Simulation summary

a-InGaZnO₄ at a low density of 5.24 g/cm³, O atom (bonded to 1 In, 1 Ga and 1 Zn; 3.42 Å from the defect) at an O vacancy holding one H (charge +1; as H on metal; the missing O was bonded to 2 Ga and 1 Zn; nearest metals Ga at 1.8 Å, Ga at 1.9 Å, Zn at 2.6 Å, Zn at 3.0 Å and Zn at 3.2 Å)
functional: DFT (r2SCAN)
remark: such values missed their lab check; a learned potential made the glass
¹⁷O quadrupolar coupling constant C_Q: 5.31 MHz
η (EFG): 0.65